Relaxed structures from a DFT study of Cd on Al's site at the Al core of the 90° Shockley partial in AlSb (F-43m)

They can include metastable forms and reference structures, such as a clean host or a free molecule. Learned potentials proposed many of the starting structures, and made any amorphous part.

The defect in the dipole's cell (Al287CdSb288, charge -1), relaxed in r2SCAN:
576
Lattice="21.3824 -21.4636 0.0156 23.9224 21.4636 -0.0279 0 0 17.4789" pbc="T T T"
Sb 22.246 -18.34 0.013
Al 24.747 -17.435 0.014
Sb 24.635 -14.757 0.009
Sb 17.074 -14.746 0.013
Al 19.604 -13.849 0.014
Sb 11.962 -11.162 0.026
Sb 19.567 -11.169 0.012
Al 22.094 -10.278 0.008
Sb 22.132 -7.599 0.009
Sb 29.624 -7.614 0
Al 32.135 -6.755 0.022
Al 17.098 -6.687 0.004
Al 24.654 -6.699 0.004
Al 9.345 -6.643 0.025
Sb 32.196 -4.077 0.022
Sb 9.191 -3.997 0.035
Sb 17.237 -4.013 -0.002
Sb 24.789 -4.018 0.004
Al 4.169 -3.12 0.017
Al 19.795 -3.132 0.002
Al 27.313 -3.111 -0.005
Sb 20.165 -0.469 -0.003
Al 1.231 0.451 0.026
Sb 23.024 3.122 -0.002
Sb 38.587 3.091 0.015
Al 25.558 4.036 -0.002
Al 41.114 4.04 -0.008
Al 18.116 4.069 0.001
Sb 18.199 6.727 0.006
Sb 25.682 6.71 0.002
Sb 33.329 6.66 0.038
Al 20.698 7.609 0.001
Al 28.217 7.598 0.008
Al 35.873 7.594 0.005
Sb 13.213 10.25 -0.015
Sb 20.724 10.277 0.006
Sb 28.256 10.274 0.004
Al 15.717 11.114 0.028
Al 23.226 11.184 -0.002
Al 30.787 11.17 0.018
Sb 30.759 13.844 0.002
Sb 23.186 13.86 -0.005
Al 18.182 14.668 -0.008
Al 25.697 14.76 -0.007
Sb 25.575 17.437 -0.017
Al 20.544 18.312 -0.017
Sb 3.779 -0.452 0.091
Al 8.642 0.473 0.051
Al 33.303 3.957 0.091
Sb 15.692 13.775 0.075
Al 34.715 -3.28 0.215
Al 15.075 0.645 0.313
Sb 35.246 -0.668 0.735
Al 12.686 0.66 1.362
Sb 37.891 -0.664 1.935
Sb 13.422 -3.943 2.11
Sb 31.344 -0.499 2.13
Al 26.471 0.468 2.107
Sb 11.941 3.18 2.056
Al 7.059 4.091 2.143
Al 14.385 4.144 2.144
Al 9.475 7.634 2.116
Sb 18.487 -18.323 2.195
Al 21.003 -17.421 2.198
Sb 20.875 -14.748 2.195
Sb 28.361 -14.713 2.172
Al 15.76 -13.884 2.198
Al 23.389 -13.856 2.192
Sb 15.754 -11.185 2.192
Sb 23.347 -11.18 2.188
Sb 30.828 -11.177 2.166
Al 33.348 -10.363 2.181
Al 18.295 -10.277 2.199
Al 25.854 -10.275 2.189
Al 10.699 -10.208 2.213
Sb 33.338 -7.714 2.187
Sb 18.339 -7.59 2.204
Sb 25.885 -7.602 2.187
Sb 10.721 -7.499 2.195
Al 20.881 -6.702 2.196
Al 28.396 -6.72 2.181
Al 13.3 -6.606 2.154
Sb 5.462 -3.993 2.225
Sb 21.023 -4.021 2.201
Sb 28.498 -4.042 2.18
Al 38.259 -3.308 2.191
Al 31.007 -3.175 2.201
Al 7.991 -3.052 2.236
Al 16.004 -3.099 2.199
Al 23.561 -3.112 2.184
Sb 23.913 -0.444 2.167
Al 19.032 0.434 2.217
Al 42.793 0.474 2.154
Sb 4.603 3.115 2.182
Sb 19.292 3.11 2.187
Sb 26.836 3.132 2.171
Al 37.184 3.903 2.197
Al 21.798 4.022 2.187
Al 29.414 4.005 2.182
Sb 37.135 6.621 2.181
Sb 21.922 6.697 2.187
Sb 29.505 6.693 2.186
Sb 14.452 6.788 2.181
Al 16.963 7.602 2.191
Al 24.434 7.612 2.187
Al 32.062 7.575 2.232
Sb 16.973 10.259 2.208
Sb 24.478 10.29 2.186
Sb 32.096 10.279 2.202
Al 19.468 11.155 2.191
Al 27 11.194 2.187
Sb 19.428 13.824 2.191
Sb 26.975 13.874 2.183
Al 21.919 14.738 2.181
Al 29.501 14.789 2.185
Sb 21.796 17.412 2.169
Al 24.285 18.327 2.167
Sb 23.927 21 2.172
Al 35.831 -6.863 2.301
Sb 16.544 -0.464 2.253
Al 5.104 0.457 2.253
Sb 34.536 3.041 2.326
Sb 35.795 -4.21 2.428
Sb 7.695 -0.368 2.398
Al 33.791 0.461 2.659
Sb 12.763 -0.409 3.908
Al 38.903 0.458 4.238
Al 12.203 -3.018 4.271
Sb 27.593 -0.451 4.331
Sb 41.487 -0.463 4.276
Al 30.097 0.466 4.258
Sb 15.55 3.104 4.309
Al 41.108 4.029 4.344
Al 10.738 4.12 4.259
Sb 10.718 6.777 4.291
Al 20.544 18.332 4.347
Sb 22.254 -18.336 4.382
Al 24.756 -17.434 4.383
Sb 17.071 -14.757 4.377
Sb 24.63 -14.763 4.377
Al 19.602 -13.86 4.378
Al 27.128 -13.861 4.372
Sb 11.963 -11.178 4.39
Sb 19.571 -11.182 4.376
Sb 27.077 -11.194 4.37
Al 22.097 -10.288 4.374
Al 29.582 -10.327 4.356
Al 14.501 -10.245 4.381
Sb 29.576 -7.672 4.365
Sb 14.529 -7.55 4.365
Sb 22.138 -7.61 4.372
Al 32.096 -6.895 4.372
Al 17.086 -6.665 4.395
Al 24.654 -6.701 4.369
Al 9.463 -6.529 4.385
Sb 32.093 -4.259 4.362
Sb 39.481 -4.106 4.406
Sb 17.217 -3.979 4.421
Sb 24.786 -4.025 4.365
Sb 9.492 -3.801 4.383
Al 4.127 -3.135 4.391
Al 19.789 -3.112 4.396
Al 27.304 -3.124 4.361
Sb 3.771 -0.462 4.376
Al 15.258 0.415 4.402
Al 1.25 0.46 4.357
Al 22.709 0.456 4.389
Sb 23.042 3.125 4.368
Sb 30.665 3.099 4.393
Sb 38.562 3.116 4.363
Sb 8.242 3.258 4.351
Al 18.049 3.999 4.363
Al 25.577 4.037 4.359
Sb 33.323 6.646 4.444
Sb 18.166 6.675 4.375
Sb 25.703 6.718 4.365
Al 13.214 7.636 4.362
Al 20.67 7.577 4.37
Al 28.239 7.621 4.366
Al 35.873 7.575 4.375
Sb 13.207 10.286 4.372
Sb 20.709 10.25 4.371
Sb 28.293 10.311 4.366
Al 15.726 11.101 4.401
Al 23.211 11.168 4.371
Al 30.831 11.234 4.375
Sb 15.711 13.751 4.446
Sb 23.173 13.844 4.367
Sb 30.844 13.938 4.363
Al 18.183 14.687 4.386
Al 25.682 14.746 4.364
Sb 25.545 17.419 4.36
Sb 20.156 -0.447 4.452
Al 33.289 3.941 4.511
Al 34.512 -3.305 4.605
Al 8.815 0.661 4.681
Sb 34.011 -0.682 5.142
Al 11.18 0.641 5.763
Sb 31.353 -0.668 6.31
Sb 11.907 3.159 6.425
Sb 30.83 -11.182 6.54
Al 30.961 -3.3 6.535
Sb 37.898 -0.512 6.473
Al 26.458 0.486 6.539
Al 42.774 0.458 6.467
Al 14.4 4.027 6.506
Al 21.789 4.011 6.548
Sb 14.433 6.698 6.529
Al 9.481 7.621 6.492
Al 24.434 7.601 6.55
Sb 26.97 13.859 6.546
Al 21.918 14.743 6.549
Al 29.496 14.764 6.543
Sb 21.795 17.422 6.538
Al 24.286 18.336 6.542
Sb 23.949 21.013 6.511
Sb 18.463 -18.337 6.56
Al 20.986 -17.436 6.566
Sb 20.864 -14.761 6.566
Sb 28.363 -14.719 6.569
Al 23.38 -13.869 6.563
Al 15.805 -13.848 6.567
Sb 15.782 -11.166 6.557
Sb 23.337 -11.193 6.561
Al 18.319 -10.274 6.563
Al 25.843 -10.29 6.552
Al 33.34 -10.335 6.573
Al 10.702 -10.225 6.575
Sb 33.333 -7.683 6.583
Sb 18.364 -7.597 6.56
Sb 25.866 -7.62 6.556
Sb 10.713 -7.514 6.571
Al 35.838 -6.855 6.639
Al 28.378 -6.757 6.552
Al 20.901 -6.706 6.56
Al 13.27 -6.595 6.551
Sb 28.45 -4.092 6.552
Sb 5.47 -4.024 6.558
Sb 21.051 -4.032 6.561
Sb 13.323 -3.888 6.557
Al 38.218 -3.194 6.567
Al 7.994 -3.067 6.551
Al 23.584 -3.117 6.558
Al 15.937 -3.041 6.606
Sb 23.939 -0.452 6.563
Sb 7.378 -0.446 6.649
Al 4.892 0.446 6.601
Al 18.825 0.445 6.619
Sb 4.602 3.124 6.556
Sb 19.268 3.105 6.553
Sb 26.819 3.148 6.554
Al 29.38 4.039 6.552
Al 37.278 4.022 6.583
Al 7.074 4.082 6.565
Sb 21.918 6.691 6.553
Sb 29.494 6.72 6.56
Sb 37.194 6.706 6.559
Al 16.937 7.569 6.56
Al 32.045 7.607 6.599
Sb 16.963 10.233 6.584
Sb 24.478 10.279 6.552
Sb 32.088 10.303 6.57
Al 19.464 11.129 6.557
Al 27.001 11.18 6.551
Sb 19.437 13.795 6.556
Sb 35.805 -4.201 6.718
Sb 34.74 3.09 6.702
Sb 16.215 -0.367 6.764
Al 35.47 0.504 7.024
Sb 11.153 -0.43 8.288
Al 11.804 -3.029 8.631
Al 39.148 0.447 8.606
Al 30.359 0.463 8.614
Al 10.749 4.095 8.625
Sb 24.636 -14.759 8.747
Al 27.123 -13.817 8.738
Sb 27.091 -11.152 8.739
Al 14.506 -10.26 8.74
Al 22.098 -10.282 8.747
Al 29.602 -10.281 8.722
Sb 14.548 -7.569 8.713
Sb 22.14 -7.604 8.749
Sb 29.623 -7.613 8.738
Al 17.104 -6.692 8.743
Al 24.66 -6.699 8.744
Sb 39.469 -4.134 8.725
Sb 17.241 -4.015 8.739
Sb 24.801 -4.019 8.743
Al 19.804 -3.129 8.741
Al 27.322 -3.111 8.735
Sb 20.166 -0.465 8.735
Sb 41.65 -0.471 8.687
Sb 27.769 -0.448 8.66
Al 22.691 0.459 8.722
Sb 8.303 3.119 8.72
Sb 23.027 3.126 8.737
Sb 30.698 3.12 8.711
Sb 15.63 3.256 8.73
Al 25.562 4.041 8.737
Al 41.114 4.033 8.732
Al 18.121 4.074 8.741
Sb 18.2 6.731 8.746
Sb 25.687 6.716 8.741
Sb 10.711 6.752 8.673
Al 13.218 7.592 8.713
Al 20.699 7.611 8.74
Al 28.223 7.608 8.748
Al 35.874 7.589 8.744
Sb 13.212 10.246 8.724
Sb 20.725 10.279 8.746
Sb 28.268 10.288 8.743
Al 23.228 11.186 8.737
Sb 23.189 13.862 8.734
Sb 30.776 13.871 8.741
Al 18.18 14.667 8.732
Al 25.701 14.762 8.733
Sb 25.584 17.437 8.723
Al 20.538 18.311 8.724
Sb 22.247 -18.341 8.752
Al 24.749 -17.437 8.752
Sb 17.078 -14.755 8.753
Al 19.606 -13.855 8.754
Sb 11.962 -11.166 8.766
Sb 19.573 -11.176 8.752
Al 32.135 -6.756 8.761
Al 9.381 -6.659 8.762
Sb 32.196 -4.077 8.761
Sb 9.28 -3.981 8.765
Al 4.181 -3.12 8.758
Sb 3.779 -0.453 8.832
Al 8.66 0.426 8.798
Al 1.23 0.45 8.765
Sb 38.585 3.089 8.755
Al 33.304 3.956 8.831
Sb 33.329 6.66 8.777
Al 15.715 11.112 8.767
Al 30.802 11.187 8.758
Sb 15.69 13.773 8.814
Al 34.715 -3.28 8.955
Al 15.092 0.665 9.057
Sb 35.245 -0.669 9.475
Al 12.728 0.652 10.151
Sb 37.89 -0.665 10.675
Sb 13.333 -3.886 10.752
Al 26.474 0.47 10.846
Sb 11.935 3.168 10.793
Sb 18.487 -18.325 10.935
Al 21.003 -17.422 10.937
Sb 20.876 -14.75 10.935
Sb 28.363 -14.72 10.904
Al 15.762 -13.893 10.935
Al 23.39 -13.857 10.93
Sb 15.761 -11.196 10.926
Sb 23.349 -11.182 10.929
Sb 30.826 -11.173 10.902
Al 33.347 -10.364 10.92
Al 18.3 -10.283 10.936
Al 25.855 -10.275 10.927
Sb 33.337 -7.714 10.926
Sb 18.346 -7.596 10.94
Sb 25.887 -7.602 10.927
Sb 10.715 -7.507 10.948
Al 20.887 -6.705 10.932
Al 28.398 -6.72 10.921
Al 13.275 -6.591 10.863
Sb 21.038 -4.025 10.931
Sb 28.501 -4.042 10.921
Al 38.257 -3.308 10.932
Al 31.009 -3.175 10.942
Al 15.98 -3.073 10.902
Al 23.572 -3.111 10.92
Sb 31.345 -0.499 10.869
Sb 23.916 -0.442 10.905
Al 42.791 0.473 10.893
Sb 4.606 3.115 10.92
Sb 19.294 3.114 10.927
Sb 26.837 3.134 10.911
Al 37.184 3.902 10.937
Al 21.801 4.025 10.927
Al 29.415 4.007 10.921
Al 7.066 4.081 10.875
Al 14.381 4.141 10.889
Sb 37.135 6.62 10.922
Sb 21.925 6.7 10.926
Sb 29.506 6.696 10.926
Sb 14.448 6.785 10.923
Al 9.472 7.638 10.85
Al 16.96 7.599 10.932
Al 24.437 7.615 10.927
Sb 16.972 10.257 10.948
Sb 24.483 10.294 10.925
Sb 32.095 10.283 10.944
Al 19.467 11.154 10.93
Al 27.005 11.198 10.927
Sb 19.427 13.823 10.93
Sb 26.982 13.879 10.922
Al 21.918 14.737 10.92
Al 29.51 14.793 10.931
Sb 21.794 17.411 10.906
Al 24.283 18.327 10.902
Sb 23.924 20.999 10.909
Al 10.701 -10.218 10.957
Al 35.83 -6.864 11.04
Sb 5.498 -3.988 10.953
Al 8.035 -3.04 11.002
Sb 16.548 -0.449 10.996
Al 19.041 0.438 10.958
Al 5.106 0.457 10.99
Al 32.062 7.576 10.972
Sb 34.535 3.041 11.065
Sb 35.793 -4.211 11.168
Sb 7.705 -0.364 11.15
Al 33.791 0.461 11.399
Sb 12.759 -0.401 12.687
Al 12.205 -3.015 13.012
Sb 41.487 -0.463 13.017
Al 30.097 0.466 12.998
Al 38.904 0.458 12.977
Al 10.73 4.135 12.992
Sb 10.714 6.79 13.023
Sb 22.254 -18.335 13.121
Al 24.756 -17.433 13.121
Sb 17.071 -14.758 13.118
Sb 24.631 -14.762 13.115
Al 19.603 -13.86 13.118
Al 27.128 -13.86 13.104
Sb 11.963 -11.176 13.134
Sb 19.572 -11.182 13.116
Sb 27.077 -11.194 13.107
Al 22.097 -10.288 13.113
Al 29.582 -10.326 13.095
Al 14.5 -10.24 13.097
Sb 29.576 -7.672 13.106
Sb 22.138 -7.61 13.112
Sb 14.525 -7.543 13.07
Al 32.096 -6.895 13.112
Al 17.083 -6.661 13.12
Al 24.655 -6.701 13.109
Al 9.464 -6.525 13.144
Sb 32.093 -4.258 13.103
Sb 39.481 -4.106 13.145
Sb 17.216 -3.976 13.116
Sb 24.786 -4.025 13.105
Al 4.134 -3.133 13.119
Al 19.789 -3.111 13.109
Al 27.304 -3.124 13.101
Sb 3.769 -0.461 13.11
Sb 27.593 -0.451 13.07
Al 1.249 0.46 13.092
Al 22.711 0.456 13.128
Sb 15.55 3.105 13.053
Sb 23.043 3.125 13.108
Sb 30.665 3.099 13.132
Sb 38.563 3.117 13.103
Sb 8.236 3.27 13.093
Al 18.049 4 13.104
Al 25.578 4.037 13.099
Al 41.109 4.029 13.085
Sb 18.166 6.676 13.115
Sb 25.703 6.719 13.105
Al 13.213 7.639 13.103
Al 20.67 7.578 13.109
Al 28.239 7.622 13.107
Al 35.874 7.577 13.116
Sb 13.207 10.289 13.111
Sb 20.709 10.251 13.109
Sb 28.294 10.312 13.107
Al 15.726 11.103 13.141
Al 23.211 11.168 13.109
Al 30.832 11.236 13.12
Sb 23.175 13.844 13.104
Sb 30.845 13.94 13.11
Al 18.183 14.688 13.125
Al 25.684 14.747 13.102
Sb 25.55 17.421 13.088
Al 20.545 18.332 13.086
Sb 9.496 -3.797 13.157
Sb 20.16 -0.448 13.19
Al 15.263 0.415 13.155
Sb 33.324 6.647 13.183
Sb 15.711 13.753 13.185
Al 34.512 -3.304 13.346
Al 33.29 3.942 13.25
Al 8.823 0.677 13.432
Sb 34.01 -0.682 13.882
Al 11.174 0.684 14.537
Sb 31.352 -0.668 15.05
Sb 13.399 -3.919 15.215
Sb 37.899 -0.511 15.213
Al 42.776 0.46 15.206
Sb 11.908 3.202 15.154
Al 14.405 4.039 15.248
Al 9.481 7.625 15.232
Sb 23.952 21.014 15.249
Sb 18.464 -18.335 15.3
Al 20.987 -17.434 15.305
Sb 20.864 -14.759 15.306
Sb 28.359 -14.705 15.306
Al 23.381 -13.867 15.303
Al 15.803 -13.838 15.303
Sb 15.776 -11.154 15.287
Sb 23.336 -11.191 15.302
Sb 30.831 -11.179 15.28
Al 18.314 -10.267 15.298
Al 25.843 -10.29 15.291
Al 33.34 -10.333 15.312
Al 10.701 -10.209 15.318
Sb 33.334 -7.681 15.323
Sb 18.355 -7.589 15.294
Sb 25.865 -7.621 15.296
Sb 10.72 -7.5 15.325
Al 28.377 -6.758 15.293
Al 20.894 -6.703 15.296
Al 13.289 -6.587 15.264
Sb 28.447 -4.093 15.294
Sb 5.446 -4.024 15.289
Sb 21.037 -4.028 15.291
Al 30.959 -3.3 15.276
Al 38.22 -3.193 15.307
Al 7.964 -3.068 15.323
Al 15.956 -3.062 15.31
Al 23.574 -3.118 15.293
Sb 23.937 -0.453 15.303
Al 4.889 0.448 15.335
Al 26.457 0.485 15.279
Sb 4.597 3.127 15.294
Sb 19.268 3.102 15.293
Sb 26.819 3.146 15.293
Al 21.787 4.009 15.287
Al 29.379 4.038 15.292
Al 37.279 4.025 15.323
Al 7.061 4.101 15.303
Sb 14.438 6.708 15.269
Sb 21.917 6.689 15.292
Sb 29.494 6.718 15.3
Sb 37.194 6.708 15.299
Al 16.94 7.575 15.3
Al 24.432 7.599 15.289
Al 32.045 7.607 15.338
Sb 16.965 10.238 15.323
Sb 24.475 10.277 15.291
Sb 32.09 10.303 15.311
Al 19.466 11.131 15.296
Al 26.997 11.178 15.291
Sb 19.439 13.797 15.295
Sb 26.965 13.856 15.285
Al 21.92 14.744 15.288
Al 29.489 14.765 15.289
Sb 21.799 17.423 15.274
Al 24.291 18.337 15.276
Al 35.839 -6.853 15.379
Sb 7.369 -0.437 15.386
Al 18.826 0.442 15.359
Sb 34.741 3.091 15.441
Sb 35.807 -4.2 15.458
Sb 16.226 -0.383 15.505
Al 35.471 0.505 15.763
Sb 11.083 -0.364 17.013
Al 39.151 0.449 17.345
Sb 14.545 -7.564 17.45
Cd 11.84 -3.056 17.4
Sb 41.653 -0.47 17.426
Sb 27.766 -0.45 17.399
Al 30.357 0.462 17.353
Al 10.744 4.101 17.367
Sb 10.711 6.758 17.414
Al 27.122 -13.814 17.481
Sb 27.091 -11.15 17.48
Al 29.604 -10.283 17.464
Al 14.505 -10.25 17.477
Sb 39.474 -4.133 17.464
Al 22.687 0.456 17.462
Sb 30.697 3.119 17.45
Sb 8.284 3.154 17.46
Sb 15.629 3.241 17.467
Al 13.218 7.597 17.453
